Simulation summary

formula  symmetry  system  method  remark  result  experiment
tetragonal carbon dioxide  No. 136  -  GLLB-SC  -  computed band gap 11.30 eV  -
tetragonal ordered Sr0.2Ca0.8Ag  No. 123  -  PET-OMat-S (machine-learned potential)  -  lowest optical phonon at the zone centre (negative if imaginary) 32.23 cm⁻¹  -
tetragonal GeMg4O5  No. 139  -  DFT (PBEsol)  -  refractive index at 589 nm 2.203; extinction coefficient at 589 nm 0.480; refractive index at 193 nm 2.077; extinction coefficient at 193 nm 1.053  -
trigonal ZrSnSe2Te2  No. 164  at the lattice parameters of ZrPtSe2Te2  r2SCAN+rVV10  -  mean distance to the nearest neighbour 2.779 Å; mean distance from the Sn site to its 6 nearest neighbours 2.700 Å  -
monoclinic Ba2SnIn  No. 8  -3% strain applied along the [100] axis  HLE17  -  density of states within about 0.2 eV of the Fermi level 0.691 states/eV per atom; mean Fermi velocity 3.267 10⁵ m/s  -
trigonal Ti3S5Te  No. 157  at the lattice parameters of Hf3S5Te  rev-vdW-DF2  -  elastic constant C33 7.22 GPa; elastic constant C44 6.68 GPa; Poisson's ratio (Hill average) 0.074  -
trigonal Zr2HfS2Se4  No. 156  -  HSE06+BSE  -  median energy of the optical transitions 3.059 eV  -
C4H5I3O3  P-1  at 6 GPa  rVV10  -  electron effective mass 0.81 electron masses  -
C40 CrSi2  P6222  -0.75% biaxial strain in the (0001) plane  LC-ωPBE  -  computed band gap 5.90 eV  unstrained CrSi2 (P6222): band gap = 0.3 eV (approximate)
Ta2Co5NiAl4  I4/mmm  -  OFR2  -  volume 12.1 Å³ per atom  -
orthorhombic Li2GeTe3  No. 44  -  PET-OMAD-S+D3(BJ) (machine-learned potential)  -  volume 27.7 Å³ per atom  -
rhombohedral TiZn7  No. 166  at the lattice parameters of MnZn7  vdW-DF2  -  density of states within about 0.4 eV of the Fermi level 0.552 states/eV per atom  -
hexagonal Hf6GaSi  No. 187  -  TM  -  formation energy -0.31 eV per atom  -
tetragonal gallium monoxide  No. 92  -  DSH  -  computed smallest direct gap 5.947 eV  -
cubic ordered Zr0.75Ti0.25S2  No. 215  -  r2SCAN-L  doubtful  electron effective mass 0.87 electron masses  -
monoclinic Ca2Si3O8  No. 12  -  TM  -  hole mass (harmonic mean over directions) 2.358 m_e  -
Ag2HgSiSe4  Pmn21  -  DFT (PBEsol)  -  reflectance at 589 nm 32.43 %; refractive index at 589 nm 3.427; extinction coefficient at 589 nm 0.830; refractive index at 193 nm 1.897; extinction coefficient at 193 nm 1.799  -
C16H8Br2P2O2  P21/c  -  rVV10  doubtful: the cells may differ in a second way, such as a distortion that only some of them made, so their differences needn't come from the stated change  bulk modulus 16 GPa  -
tetragonal Mn2Fe5Pt  No. 99  -  DFT-LDA  doubtful: it includes the strain energy of another functional's geometry  formation energy 0.08 eV per atom  -
VPt3Se6Te2  P3m1  +1% uniaxial strain along [11-20]  PBEsol+DMFT  -  largest lasting moment of a d shell in the paramagnet 2.078 μB; largest instantaneous moment of a d shell 2.496 μB  -
Zr5Ge3  P63/mcm  -  DFT (PBEsol)  -  volume 19.3 Å³ per atom  -
rhombohedral ordered Ge1.5Si0.5C3  No. 160  -  TPSS  doubtful: it includes the strain energy of another functional's geometry  formation energy 0.79 eV per atom  -
monoclinic C16H6N4O4  No. 4  under an applied pressure of 6 GPa  r2SCAN+D3(BJ)  without LO-TO splitting  highest zone-center phonon 3371 cm⁻¹  -
monoclinic Cr3FeCo4  No. 10  -  PET-OMat-S (machine-learned potential)  -  transverse speed of sound in a polycrystal 3.721 km/s; elastic Debye temperature 558.9 K  -
tetragonal SrPbZn2Cl8  No. 82  at the lattice parameters of SrCaZn2Cl8  HSE06 hybrid DFT  -  computed band gap 5.58 eV  -
monoclinic Cd5HgS3Te3  No. 8  -  r2SCAN meta-GGA  -  electron effective mass 0.10 electron masses  -
Sc2GeO4  Fd-3m  -  DFT (PBEsol)  -  computed smallest direct gap 2.491 eV  -
monoclinic In5GaSe6  No. 8  (001) plane strained biaxially by -1%  HSE06+D3  -  volume 28.9 Å³ per atom  -
tetragonal AuInGeS4  No. 82  -  WC  -  computed band gap 0.90 eV  -
tetragonal Ba2YAgO4  No. 123  -  DFT (PBEsol)  -  volume 19.8 Å³ per atom  -
monoclinic SiH2Br2  No. 15  -  HSE06+D3  doubtful  electron effective mass 0.81 electron masses  -
orthorhombic ordered Hf2TiSi0.5Ge1.5  No. 38  -  r2SCAN+D3(BJ)  -  volume 17.4 Å³ per atom  -